First-principles data

| Crystal | Case | Method | Remark | Result |
|---|---|---|---|---|
| reaction HI* → H* + I* on Mo(110) precovered with 1.1 PhMe per nm² | simulation cell of 1.75 nm² in the surface plane | optB88-vdW//rev-vdW-DF2 | the same calculation in rev-vdW-DF2 missed its lab check on clean surfaces' barriers; any barrier to entering the layer is left out | energy of the transition state relative to the gas-phase reactant -0.79 eV |
| reaction Ru(Me-amd)2(CO)2* → Ru(Me-amd)2(CO)* + CO* on Ru(10-15) precovered with 5.9 CO per nm² | 1.69 nm² cell, Me-amd: N,N'-dimethylacetamidinate | optB88-vdW//rev-vdW-DF2 | the same calculation in rev-vdW-DF2 missed its lab check on clean surfaces' barriers; the saddle has no imaginary mode on a rigid slab; any barrier to entering the layer is left out | energy of the transition state relative to the gas-phase reactant -4.52 eV |
| Ir(acac)(CO)2* → Ir(acac)(CO)* + CO* on Ir(211) with 5.5 H per nm² preadsorbed | 1.82 nm² cell, acac: acetylacetonate | r2SCAN+rVV10//rev-vdW-DF2 | the same calculation in rev-vdW-DF2 missed its lab check on clean surfaces' barriers | energy of the transition state relative to the gas-phase reactant -3.56 eV; energy of the transition state less that on the clean surface, both relative to the gas 1.53 eV |
| splitting of surface-bound N2H4 into surface-bound NH2NH and one hydrogen adatom on rhodium (211) precovered with methylcyclopentadienyl at an areal density of 1.7 nm⁻² | simulation cell of 1.78 nm² in the surface plane | RPBE//rev-vdW-DF2 | the layer has a lower arrangement that the search missed; any barrier to entering the layer is left out | energy of the transition state relative to the gas-phase reactant 0.06 eV |